crystal; space group; method; ΔE_f [eV/atom]
Sr₄Au₂O; I4/mmm; r²SCAN; -1.3
CaY₂Se₂S₂; P2/m; r2SCAN+rVV10; -2.3
Sr₃Zn₂; P4/mbm; r²SCAN; -0.1
C₁₄H₁₀N₄S₂; P2₁/c; r2SCAN+rVV10; 0.1
Rh₂Cu; P3̄m1; r²SCAN; 0.0
Cs₂MoOS₃; Pnma; r2SCAN+rVV10; -1.5
Ni₂Cu₂Zn; C2/m; r²SCAN; -0.1
Sr₃Zn₈; Immm; r²SCAN; -0.2
Pt₄ZnAl₃; I4/mmm; r²SCAN; -0.9
Eu₂CrSnO₆; Fm3̄m; r2SCAN+U; -2.7
ZnCo2Se4; Fd-3m; r²SCAN; -0.5
Ba3In4Sn4; Immm; r²SCAN; -0.5
CeCl2F4; P2/m; r2SCAN+rVV10; -2.8
C₆H₁₂Cl₆N₈O₂P₆; P1̄; r2SCAN+rVV10; -0.5
RbLiCd3O4; Cm; r²SCAN; -1.4
Pt₂PdSi; Cmcm; r²SCAN; -0.6
LaCo2SiP; I4mm; r²SCAN; -0.8
Sr₄YSe₅; I4/m; r2SCAN+rVV10; -2.3
Ag₃ClF₂; Pmmn; r²SCAN; -1.0
Sr₄Ti₃MoO₁₂; C2/m; r2SCAN+U; -3.2
CuAg₂Zn₃; Cmmm; r²SCAN; 0.0
HfSe₂Cl₁₂; Fdd2; r2SCAN+rVV10; -1.1
Mg4AuGa3; P4/mmm; r²SCAN; -0.2
Nb₄Sn₂CN; P3̄m1; r²SCAN; -0.6
AgCr2S4; C2/m; r²SCAN; -0.8
Na₂Cu₂PuS₄; C2/m; r²SCAN; -1.2
MnPdAs₂; Pmn2₁; r²SCAN; -0.4
GdPS4; I41/acd; r²SCAN; -1.2
cobalt manganite (CoMn₂O₄); P1; r2SCAN+U; -1.8
C₂₀H₁₂N₂O₄Pb; P1̄; r2SCAN+rVV10; -0.2
Sc₂Hf₂Ag; I4/mmm; r²SCAN; -0.1
La₂FeCuN; P4/mmm; r²SCAN; -0.6